First-principles data

r²SCAN with spin–orbit coupling gives CdI2-type SiS2 (P-3m1) an intrinsic σ/τ along the a axis at 900 K of 0.0016 ×10¹⁸ per Ω m s and a c-axis electrical conductivity per relaxation time σ/τ of the undoped material at 900 K of 0.00017 ×10¹⁸ per Ω m s. r²SCAN with spin–orbit coupling gives Ba₂ScTaS₆ (#14) (remark: The undoped crystal's own electrons and holes change the coefficient by 10 μV/K or more up to 10¹⁹ per cm³ at 900 K, and the second set's often at heavier doping and lower temperature too. Those values, of which some even have their sign reversed, hang on the gap, and on giving electrons and holes the same relaxation time. r2SCAN usually makes a gap too narrow. HSE06 gives these bands a gap of 1.47 eV) an intrinsic σ/τ at 600 K of 0.00075 ×10¹⁸ per Ω m s and an intrinsic σ/τ at 900 K of 0.043 ×10¹⁸ per Ω m s. r²SCAN with spin–orbit coupling gives Ag₂HgSiS₄ (#121) (remark: The undoped crystal's own electrons and holes change the coefficient by 10 μV/K or more up to 10¹⁹ per cm³ at 900 K, and the second set's often at heavier doping and lower temperature too. Those values hang on the gap, and on giving electrons and holes the same relaxation time. r2SCAN usually makes a gap too narrow. HSE06 gives these bands a gap of 1.53 eV) an intrinsic σ/τ along the a axis at 600 K of 0.0034 ×10¹⁸ per Ω m s, an intrinsic σ/τ along the a axis at 900 K of 0.078 ×10¹⁸ per Ω m s, a c-axis electrical conductivity per relaxation time σ/τ of the undoped material at 600 K of 0.0016 ×10¹⁸ per Ω m s and a c-axis electrical conductivity per relaxation time σ/τ of the undoped material at 900 K of 0.038 ×10¹⁸ per Ω m s. HSE06 with spin–orbit coupling gives CuMgInTe3 (Cm) an intrinsic σ/τ at 600 K of 1.7e-05 ×10¹⁸ per Ω m s and an intrinsic σ/τ at 900 K of 0.0020 ×10¹⁸ per Ω m s. HSE06 with spin–orbit coupling predicts that AgZnInTe3 (Cm) has an undoped electrical conductivity over relaxation time along the best-conducting direction at 600 K of 0.00071 ×10¹⁸ per Ω m s, an undoped electrical conductivity over relaxation time along the best-conducting direction at 900 K of 0.023 ×10¹⁸ per Ω m s, a relaxation-time-normalized conductivity at 600 K (undoped, second-highest principal value) of 0.00050 ×10¹⁸ per Ω m s, a relaxation-time-normalized conductivity at 900 K (undoped, second-highest principal value) of 0.016 ×10¹⁸ per Ω m s, a relaxation-time-normalized conductivity at 600 K (undoped, third-highest principal value) of 0.00041 ×10¹⁸ per Ω m s and a relaxation-time-normalized conductivity at 900 K (undoped, third-highest principal value) of 0.013 ×10¹⁸ per Ω m s. r²SCAN with spin–orbit coupling gives ordered Cd₀.₂₅Zn₀.₇₅Se (#38) an intrinsic σ/τ at 900 K of 0.00073 ×10¹⁸ per Ω m s. r²SCAN with spin–orbit coupling gives NbBr₄ (niobium tetrabromide) (#12) (remark: The undoped crystal's own electrons and holes change the coefficient by 10 μV/K or more up to 10¹⁸ per cm³ at 600 K and up to 10¹⁹ at 900 K, and the second set's often at heavier doping and lower temperature too. Those values, of which some even have their sign reversed, hang on the gap, and on giving electrons and holes the same relaxation time. r2SCAN usually makes a gap too narrow. HSE06 gives these bands a gap of 1.75 eV; The holes are so heavy that they may hop rather than move in bands, which the calculation assumes) an intrinsic σ/τ at 600 K of 0.00046 ×10¹⁸ per Ω m s and an intrinsic σ/τ at 900 K of 0.016 ×10¹⁸ per Ω m s. HSE06 with spin–orbit coupling gives ordered Cd₀.₅Zn₀.₅Te (#8) an undoped electrical conductivity over relaxation time along the best-conducting direction at 900 K of 0.00021 ×10¹⁸ per Ω m s, a relaxation-time-normalized conductivity at 900 K (undoped, second-highest principal value) of 0.00021 ×10¹⁸ per Ω m s and a relaxation-time-normalized conductivity at 900 K (undoped, third-highest principal value) of 0.00020 ×10¹⁸ per Ω m s. r²SCAN with spin–orbit coupling predicts that orthorhombic bismuth triselenide (#62) (remark: The undoped crystal's own electrons and holes change the coefficient by 10 μV/K or more up to 10¹⁸ per cm³ at 600 K and up to 10¹⁹ at 900 K, and the second set's often at heavier doping and lower temperature too. Those values, of which some even have their sign reversed, hang on the gap, and on giving electrons and holes the same relaxation time. r2SCAN usually makes a gap too narrow. HSE06 gives these bands a gap of 0.99 eV) has an intrinsic σ/τ along the a axis at 600 K of 0.0028 ×10¹⁸ per Ω m s, an intrinsic σ/τ along the a axis at 900 K of 0.054 ×10¹⁸ per Ω m s, an undoped electrical conductivity over relaxation time along the b axis at 600 K of 0.0059 ×10¹⁸ per Ω m s, an undoped electrical conductivity over relaxation time along the b axis at 900 K of 0.13 ×10¹⁸ per Ω m s, a c-axis electrical conductivity per relaxation time σ/τ of the undoped material at 600 K of 0.0060 ×10¹⁸ per Ω m s and a c-axis electrical conductivity per relaxation time σ/τ of the undoped material at 900 K of 0.11 ×10¹⁸ per Ω m s. r²SCAN with spin–orbit coupling gives Na2AuSb (Cmcm) (remark: The undoped crystal's own electrons and holes change the coefficient by 10 μV/K or more up to 10¹⁹ per cm³ at 600 K and up to 10¹⁹ at 900 K, and the second set's often at heavier doping and lower temperature too. Those values, of which some even have their sign reversed, hang on the gap, and on giving electrons and holes the same relaxation time. r2SCAN usually makes a gap too narrow. HSE06 gives these bands a gap of 0.53 eV) a c-axis electrical conductivity per relaxation time σ/τ of the undoped material at 300 K of 0.0041 ×10¹⁸ per Ω m s, a c-axis electrical conductivity per relaxation time σ/τ of the undoped material at 600 K of 0.52 ×10¹⁸ per Ω m s and a c-axis electrical conductivity per relaxation time σ/τ of the undoped material at 900 K of 3.2 ×10¹⁸ per Ω m s. r²SCAN with spin–orbit coupling predicts that Ag₅(PO₄)F₂ (#38) (remark: The undoped crystal's own electrons and holes change the coefficient by 10 μV/K or more up to 10¹⁸ per cm³ at 300 K, up to 10¹⁹ at 600 K and up to 10²⁰ at 900 K, and the second set's often at heavier doping and lower temperature too. Those values, of which some even have their sign reversed, hang on the gap, and on giving electrons and holes the same relaxation time. r2SCAN usually makes a gap too narrow. HSE06 gives these bands a gap of 1.47 eV) has an intrinsic σ/τ at 300 K of 0.0033 ×10¹⁸ per Ω m s, an intrinsic σ/τ at 600 K of 0.27 ×10¹⁸ per Ω m s and an intrinsic σ/τ at 900 K of 1.4 ×10¹⁸ per Ω m s. r²SCAN with spin–orbit coupling gives Rb₆AlSb₃ (#11) (remark: The undoped crystal's own electrons and holes change the coefficient by 10 μV/K or more up to 10¹⁸ per cm³ at 600 K and up to 10¹⁹ at 900 K, and the second set's often at heavier doping and lower temperature too. Those values, of which some even have their sign reversed, hang on the gap, and on giving electrons and holes the same relaxation time. r2SCAN usually makes a gap too narrow. HSE06 gives these bands a gap of 0.89 eV) an intrinsic σ/τ at 600 K of 0.0035 ×10¹⁸ per Ω m s and an intrinsic σ/τ at 900 K of 0.065 ×10¹⁸ per Ω m s.